Calculated properties

the cleavage of the Si–Ge bond by aqueous HF₂⁻ in the Si(GeH₃)(OH)₂-GeH₃ cluster model of SiGe (6 further explicit waters, etchant at 1 mol/L, associative path) was studied in ωB97M-V/SMD//B3LYP-D4 (remark: this method missed its lab check), where its G_rel of the reactant complex (RC) at 25 °C, with the infinitely separated reactants set to zero equals 24.5 kJ mol⁻¹, its ΔG‡(TS1) vs. separated reactants (Si–F formation, 25 °C) equals 49.1 kJ mol⁻¹, its G_rel of the 1st intermediate (adduct, T = 25 °C, referenced to separated reactants) equals 31.0 kJ mol⁻¹, its G_rel(TS2) at 25 °C (Si–Ge bond rupture, isolated reactants = 0) equals 41.5 kJ mol⁻¹, its ΔG(IM2) relative to isolated reactants (bond cleaved, new group on central atom, T = 25 °C) equals 16.9 kJ mol⁻¹ and its TS3 free energy referenced to the free reactants (H transfer, 25 °C) equals 26.3 kJ mol⁻¹.
acidic Hf–O hydrolysis (cluster: HfF₃-OHf(OH)₃, model for: HfO₂, etchant: aq. H₃O⁺) (3 further explicit waters, etchant at 1 mol/L, hydrolysis) was studied in ωB97M-V/C-PCM//B3LYP-D4 (remark: this method missed its lab check; includes the metal's uptake of water; the metal may hold too few waters; forms with a further bridge, which can be much lower, were left out), where its G_rel of the reactant complex (RC) at 25 °C, with the infinitely separated reactants set to zero equals -191.1 kJ mol⁻¹, its ΔG(separated reactants → TS) at 25 °C for Hf–O rupture equals -112.2 kJ mol⁻¹ and its Gibbs free energy of the product complex relative to the separated reactants at 25 °C equals -137.6 kJ mol⁻¹.
the aqueous cleavage of the W-O bond of WO2(OH)-OWO2OH (a cluster model of WO3) by HBr (3 further explicit waters, etchant at 1 mol/L, its parts already together, a path on which the metal first binds the new group) was studied in r2SCAN-D4/SMD//B3LYP-D4 (remark: this method missed its lab check; includes the metal's uptake of water; the metal may hold too few waters; forms with a further bridge, which can be much lower, were left out), where its G_rel of the reactant complex (RC) at 25 °C, with the infinitely separated reactants set to zero equals -17.3 kJ mol⁻¹, its ΔG‡(TS1) vs. separated reactants (W–Br formation, 25 °C) equals -10.9 kJ mol⁻¹, its relative Gibbs energy of intermediate 1 (bond intact, new group other than H2O on the metal center, 25 °C, separated reactants = 0) equals -33.4 kJ mol⁻¹, its ΔG(separated reactants → TS2) at 25 °C with 2 H transfers in TS2 equals 15.6 kJ mol⁻¹, its relative free energy of the bond-intact second intermediate bearing a new non-aqua ligand on the metal (25 °C, sum of isolated reactants set to zero) equals -8.3 kJ mol⁻¹ and its ΔG(TS3, W–O cleavage) vs. separated reactants at 25 °C equals 16.3 kJ mol⁻¹.
Within LC-ωPBE-D3(BJ)/SMD//B3LYP-D4, the aqueous cleavage of the Si-O bond of Si-OH at a bridgehead of the cage Si(OSiH2O)3SiH (a cluster model of SiO2) by H3PO4 (3 further explicit waters, etchant at 1 mol/L, associative path) (remark: this method missed its lab check) is found to have a G_rel of the reactant complex (RC) at 25 °C, with the infinitely separated reactants set to zero of 21.8 kJ mol⁻¹, a ΔG‡(TS1) vs. separated reactants (Si–O formation, 25 °C) of 61.4 kJ mol⁻¹, a G_rel of the 1st intermediate (adduct, T = 25 °C, referenced to separated reactants) of 49.8 kJ mol⁻¹, a ΔG of the second intermediate vs. separated reactants (adduct, 25 °C) of 57.3 kJ mol⁻¹, a ΔG(TS3, Si–O cleavage) vs. separated reactants at 25 °C of 62.6 kJ mol⁻¹ and a Gibbs free energy of the product complex relative to the separated reactants at 25 °C of 15.5 kJ mol⁻¹.
Within ωB97M-V/C-PCM//B3LYP-D4, the breaking of the Si-N bond of the SiN_x model cluster Si(NHSiH₃)₂(OH)-NHSiH₃ by the H₃PO₄/H₃O⁺ pair in water (3 further explicit waters, etchant at 1 mol/L, its parts already together, associative path) (remark: this method missed its lab check) is found to have a G_rel of the reactant complex (RC) at 25 °C, with the infinitely separated reactants set to zero of 28.2 kJ mol⁻¹, a ΔG‡(TS1) vs. separated reactants (Si–O formation, 25 °C) of 59.6 kJ mol⁻¹, a G_rel of the 1st intermediate (adduct, T = 25 °C, referenced to separated reactants) of 29.6 kJ mol⁻¹, a ΔG of the second intermediate vs. separated reactants (adduct, 25 °C) of 1.3 kJ mol⁻¹, a TS2 free energy referenced to the free reactants (H-transfer step, T = 25 °C) of 13.1 kJ mol⁻¹ and an Int3 adduct free energy vs. free reactants (25 °C) of 4.5 kJ mol⁻¹.
the cleavage of the Si–O bond by aqueous F⁻ in the SiH₂(GeH₃)-OH cluster model of SiGe (3 further explicit waters, etchant at 1 mol/L, associative path) was studied in DLPNO-CCSD(T)/CBS//B3LYP-D4 plus ωB97M-V/SMD solvation (remark: this method missed its lab check), where its G_rel of the reactant complex (RC) at 25 °C, with the infinitely separated reactants set to zero equals 22.9 kJ mol⁻¹ and its Gibbs free energy of the intermediate (adduct) relative to the separated reactants at 25 °C equals 36.5 kJ mol⁻¹.
the aqueous cleavage of the Si-B bond of SiF3-BH3⁻ (a cluster model of boron-doped silicon) by HF (3 further explicit waters, etchant at 1 mol/L, associative path) was studied in DLPNO-CCSD(T)/CBS//B3LYP-D4 plus ωB97M-V/SMD solvation (remark: this method missed its lab check), where its G_rel of the reactant complex (RC) at 25 °C, with the infinitely separated reactants set to zero equals 33.7 kJ mol⁻¹, its G_rel of the 1st intermediate (adduct, T = 25 °C, referenced to separated reactants) equals 87.3 kJ mol⁻¹, its TS2 free energy referenced to the free reactants (H-transfer step, T = 25 °C) equals 123.6 kJ mol⁻¹, its ΔG of the second intermediate vs. separated reactants (adduct, 25 °C) equals -14.5 kJ mol⁻¹, its ΔG(TS3, Si–B cleavage) vs. separated reactants at 25 °C equals 11.0 kJ mol⁻¹ and its Gibbs free energy of the product complex relative to the separated reactants at 25 °C equals -49.1 kJ mol⁻¹.
the aqueous cleavage of the Si-F bond of Si(OH)3-F by acid hydrolysis with H3O⁺ (no further explicit waters, etchant at 1 mol/L, associative path) was studied in r2SCAN-D4/SMD//B3LYP-D4 (remark: this method missed its lab check; with so few waters the separated reactants lie too high, so the etchant seems too reactive), where its G_rel of the reactant complex (RC) at 25 °C, with the infinitely separated reactants set to zero equals 0.2 kJ mol⁻¹, its Gibbs free energy of the first transition state (Si-O bond formation and H transfer) relative to the separated reactants at 25 °C equals 51.7 kJ mol⁻¹, its Gibbs free energy of the intermediate (adduct) relative to the separated reactants at 25 °C equals 28.1 kJ mol⁻¹, its ΔG‡ of the second TS (Si–F scission with H transfer, 25 °C) measured from the separated reactants equals 133.5 kJ mol⁻¹ and its Gibbs free energy of the product complex relative to the separated reactants at 25 °C equals 84.4 kJ mol⁻¹.
the aqueous cleavage of the Ge-Ge bond of GeH2-Ge on an edge of a ten-atom cage cut from germanium and capped with H, as on a (100) face (a cluster model of germanium) by water (3 further explicit waters, in pure water, direct path with no adduct) was studied in ωB97M-V/SMD//B3LYP-D4 (remark: this method missed its lab check), where its G_rel of the reactant complex (RC) at 25 °C, with the infinitely separated reactants set to zero equals 16.5 kJ mol⁻¹, its Gibbs energy of the first intermediate relative to the separated reactants, with the bond broken and a new group on the center, 25 °C equals 153.1 kJ mol⁻¹, its ΔG(IM2) relative to isolated reactants (bond cleaved, new group on central atom, T = 25 °C) equals 145.4 kJ mol⁻¹, its TS3 free energy referenced to the free reactants (H transfer, 25 °C) equals 149.4 kJ mol⁻¹ and its Gibbs free energy of the product complex relative to the separated reactants at 25 °C equals 51.0 kJ mol⁻¹.
the Ge wet-etch step modeled by Ge-Ge cleavage of the Ge(GeH₃)(OH)₂-GeH₃ cluster with HF in water (1 further explicit water, etchant at 1 mol/L, direct path with no adduct) was studied in PBE0-D3(BJ)/SMD//B3LYP-D4 (remark: this method missed its lab check), where its G_rel of the reactant complex (RC) at 25 °C, with the infinitely separated reactants set to zero equals 13.0 kJ mol⁻¹, its Gibbs energy of activation Δ‡G at 25 °C for step 1 (germanium–fluorine bond formation, germanium–germanium bond cleavage and hydrogen transfer) referenced to the separated reactants equals 177.3 kJ mol⁻¹, its relative Gibbs energy ΔG of the intermediate (bond cleaved, incoming group bound to the central atom, 25 °C, separated reactants as zero) equals 143.5 kJ mol⁻¹, its TS2 free energy referenced to the free reactants (H-transfer step, T = 25 °C) equals 145.7 kJ mol⁻¹ and its Gibbs free energy of the product complex relative to the separated reactants at 25 °C equals 1.3 kJ mol⁻¹.
Within LC-ωPBE-D3(BJ)/SMD//B3LYP-D4, the etch reaction of Ge(GeH₃)₂(OH)-GeH₃ with N(CH₃)₄⁺/OH⁻ (germanium cluster model, Ge-Ge bond breaking, aqueous) (3 further explicit waters, etchant at 1 mol/L, its parts already together, direct path with no adduct) (remark: this method missed its lab check) is found to have a G_rel of the reactant complex (RC) at 25 °C, with the infinitely separated reactants set to zero of 1.6 kJ mol⁻¹, a relative Gibbs energy ΔG of the intermediate (bond cleaved, incoming group bound to the central atom, 25 °C, separated reactants as zero) of 59.7 kJ mol⁻¹, a TS2 free energy referenced to the free reactants (H-transfer step, T = 25 °C) of 80.8 kJ mol⁻¹ and a Gibbs free energy of the product complex relative to the separated reactants at 25 °C of 9.1 kJ mol⁻¹.
the cleavage of the Sc–O bond by aqueous F⁻ in the Sc(OH)₂(H₂O)-OSc(OH)₂(H₂O) cluster model of Sc₂O₃ (3 further explicit waters, etchant at 1 mol/L, a path on which the metal first binds the new group) was studied in ωB97M-V/SMD//B3LYP-D4 (remark: this method missed its lab check; includes the metal's uptake of water; the metal may hold too few waters; forms with a further bridge, which can be much lower, were left out), where its G_rel of the reactant complex (RC) at 25 °C, with the infinitely separated reactants set to zero equals -54.7 kJ mol⁻¹, its ΔG‡(TS1) vs. separated reactants (Sc–F formation, 25 °C) equals -32.9 kJ mol⁻¹, its ΔG‡ of the second TS (Sc–O scission with H transfer, 25 °C) measured from the separated reactants equals -51.0 kJ mol⁻¹ and its Gibbs free energy of the product complex relative to the separated reactants at 25 °C equals -58.3 kJ mol⁻¹.